| Formula | Symmetry | System | Method | Remark | γ_surf [J m-2] | experiment |
|---|---|---|---|---|---|---|
| gold indium gallium antimonide Au3InGaSb | P2_1/m, no. 11 | (100) surface plane, 7.7 Å thick film | DFT-HSE06 | doubtful: it includes the strain energy of another functional's geometry | 0.62 | - |
| Cr2AgS4 | C2/m | (001) surface, 15.8 Å film | DFT-r2SCAN | doubtful: it includes the strain energy of another functional's geometry | 1.06 | - |
| indium phosphide InP | P4_2/mnm, no. 136 | (100) surface plane, 17.9 Å thick film | vdW-DF-cx | doubtful: it includes the strain energy of another functional's geometry | 0.53 | InP (F-43m): surface energy 0.86 J/m² (single crystal, (110) face, indentation bend fracture) |
| MoPt5Cu4 intermetallic | P4/mmm, no. 123 | (110) surface plane, 7.8 Å thick film | vdW-DF2 | doubtful: it includes the strain energy of another functional's geometry | 1.30 | - |
| LaIrAs2 | R-3m | (11-20) surface, 8.1 Å film | r²SCAN+SOC | doubtful: it includes the strain energy of another functional's geometry | 1.15 | - |
| TiRh5Ga4 intermetallic | P4/mmm, no. 123 | (110) surface plane, 8.3 Å thick film | DFT-HSE06 | doubtful: it includes the strain energy of another functional's geometry | 1.64 | - |
| Y3PdAg2 intermetallic | P4/mmm, no. 123 | (110) surface plane, 7.5 Å thick film | DFT-HSE06 | doubtful: it includes the strain energy of another functional's geometry | 1.04 | - |
| barium platinum antimonide BaPt2Sb2 | C2/m, no. 12 | (110) surface plane, 19.1 Å thick film | DFT-HSE06 | doubtful: it includes the strain energy of another functional's geometry | 0.60 | - |
| As1 Sc5 Se4 | Immm, no. 71 | (100) surface plane, 3.8 Å thick film | rev-vdW-DF2 | doubtful: it includes the strain energy of another functional's geometry | 1.04 | - |
| CrRh2 | I4/mmm | (001) surface, 11.0 Å film | vdW-DF-C09 | doubtful: it includes the strain energy of another functional's geometry | 2.65 | - |
| NiAg2Al4 intermetallic | I4mm, no. 107 | (100) surface plane, 5.7 Å thick film | DFT-PBEsol | doubtful: the cells may differ in a second way, such as a distortion that only some of them made, so their differences needn't come from the stated change | 1.09 | - |
| alpha-B | - | (10-11) surface plane, 4.0 Å thick film | DFT-PBEsol | - | 2.47 | - |
| VRu4Ge3 | I4/mmm | (100) surface, 10.6 Å film | DFT-PBEsol | - | 1.54 | - |
| IrAuSn4 intermetallic | P4/mmm, no. 123 | (101) surface plane, 7.5 Å thick film | PET-OMat-S (machine-learned potential) | - | 0.43 | - |
| FeAl3 intermetallic | P4_2/mnm, no. 136 | (001) surface plane, 12.6 Å thick film | DFT-PBEsol | - | 2.32 | - |
| Nb2W8Mo intermetallic | C2/m, no. 12 | (001) surface plane, 13.7 Å thick film | DFT-PBEsol | - | 3.83 | - |